Computed values

At the r²SCAN+rVV10 level, the reaction CH3* + H* → CH4(g) (recombinative desorption) at two neighbouring top atoms (Sc-CH3 and Ga-H) on H-terminated GaN(0001) apart from the reaction site (θ(H) = 3/4, in-plane cell area 1.05 nm²) shows a R(C-H) in the transition-state geometry, new bond of 1.54 Å, a TS bond length of the Sc–C bond that is cleaved of 2.30 Å, a TS bond length of the Ga–H bond that is cleaved of 1.91 Å and a lower bound on the imaginary mode frequency at the first-order saddle point of 1158 cm^-1.
According to DD-PBE0 on HSE06 geometries, the vacancy-F pair (VSi–FO) in disilicon dinitride oxide [Cmc2_1] (charge -1, spin 1, about C1 symmetry, nucleus: Si with 1 O at 1.62 Å and 3 N at 1.68 to 1.74 Å, 1.68 Å from the atom with the most spin) has a Voronoi atomic spin population ρ of 0.007 electrons.
At the r²SCAN+rVV10 level, the reaction MoCl4* → MoCl3* + Cl* (further dissociation; following MoCl5 → MoCl4* + Cl*; the grafted Mo is bonded to one Ru of the surface) on bare Ru(0001) (1.01 nm² cell) (remark: not checked against measurements; other bonds change too) shows a reaction energy of -0.43 eV.
According to ωB97M-V//ωB97X-D3(BJ), the gas-phase dissociative electron attachment e⁻ + Ti(NMe2)2 → Ti(NMe2)⁻ + NMe2 (remark: not checked against measurements) has a thermodynamic threshold energy at 0 K of 2.69 eV.
According to LAK on r²SCAN geometries, an O atom (bonded to 3 In and 1 Zn at 1.95 to 2.16 Å) in amorphous InZnO_x (In/Zn = 1/1) (quenched sample no. 3, free of defects) (remark: such values missed their lab check; a learned potential made the glass; the sign means little, as η is near 1) has a ¹⁷O quadrupolar coupling constant C_Q of 1.44 MHz.
According to DD-PBE0 on HSE06 geometries, a N interstitial (N_i) in bixbyite indium oxide [Ia-3] (charge 0, spin 1/2, about C1 symmetry, nucleus: In with 5 O at 2.11 to 2.21 Å and 1 N at 2.40 Å, 2.4 Å from the atom with the most spin) has a Voronoi atomic spin population ρ of 0.028 electrons.
At the RPA+rSE@PBEsol//r²SCAN+rVV10 level, H2S adsorbed on amorphous Al2O3 with 7.2 OH per nm² (coverage 0.90 per nm², intact) (remark: not checked against measurements; one small patch, and a learned potential made the glass; the surface is metastable, as it has a lower form) shows an adsorption energy E_ads (negative = exothermic) of -0.55 eV.
At the r²SCAN + a Boltzmann size-effect model level, LiAg2Al [Fm-3m] (single-crystalline, (110) top surface, I ∥ [1-10], specularity parameter p = 0 at all surfaces) (remark: not checked against measurements; its bulk resistivity comes from a calculation that missed its lab check) shows an electrical resistivity at T = 295 K for a square cross-section interconnect line with 5 nm width of 23.2 micro-ohm cm, an electrical resistivity at T = 295 K for a square cross-section interconnect line with 10 nm width of 13.8 micro-ohm cm and an electrical resistivity at T = 295 K for a square cross-section interconnect line with 20 nm width of 9.09 micro-ohm cm.
According to scalar-relativistic r²SCAN, an isolated pair of neutral F and Ne atoms (lowest electronic state found, head-on collision, by centre-of-mass energy) (remark: not checked against measurements) has a distance of closest approach r0 at E = 1 eV of 1.638 Å, a distance of closest approach r0 at E = 3 eV of 1.429 Å, a distance of closest approach r0 at E = 10 eV of 1.187 Å, a distance of closest approach r0 at E = 30 eV of 0.900 Å, a distance of closest approach r0 at E = 100 eV of 0.645 Å and a distance of closest approach r0 at E = 300 eV of 0.4656 Å.
At the LAK on r²SCAN geometries level, InGaZnO4 (R3m) with Al on 6.25% of the Zn sites (7.7×10²⁰ cm⁻³) (crystal with Ga and Zn in separate layers, periodic array of neutral dopants, at the undoped r2SCAN lattice, no spin-orbit coupling) (remark: not checked against measurements) shows a VBM shift upon doping, with host-core alignment of -0.059 eV, an unfolded spectral weight of the valence band maximum of 85 %, an Al-projected weight of the valence-band edge of 0.1 %, a ΔEC on doping (host-core aligned) of -0.021 eV, a spectral weight PKm(k) of the conduction band edge state of 100 % and an Al share of the CB edge of 0.4 %.
According to LDA, wurtzite-structure AlN with 16.7% of its cation sites occupied by Sc ((0001) film, 0% epitaxial strain, one Al40Sc8N48 SQS supercell, single-domain state) (remark: not checked against measurements) has a C11 of 346 GPa, a C12 of 152 GPa, a C13 of 131 GPa, a C33 of 269 GPa and a C44 of 106 GPa.
At the r²SCAN+rVV10 level, the reaction Si-O + H2O → Si-OH + H-O of one molecule with one Si-O bond in Si27C18O45H54 model of porous organosilicate glass (SiCOH) with two methyls for every three silicon atoms (at the saddle point, for one site chosen for a low-lying TS (bond length 1.61 Å, attacked Si neighbors: 4 O, leaving O neighbors: 2 Si, Si–O–Si angle: 133°)) (remark: the glass is a bond-switching model) shows an imag. freq. (rest of host fixed) of 646 cm^-1, a separation between the Si under attack and the departing O of 1.81 Å, a r(Si_attacked–O_molecule) of 1.82 Å, an O–H distance (O from the molecule, H the transferred atom) of 1.35 Å and an O(leaving)–H(transferred) distance of 1.10 Å.